rev-vdW-DF2 predicts that ZrTeSe (P3m1) has a net moment of 0.00 μB/atom. r²SCAN+rVV10 predicts that ZnUO4 (Imma) has a density of 8.34 g/cm³, an energy above competing phases of -27 meV/atom and a cohesive energy of 5.92 eV/atom.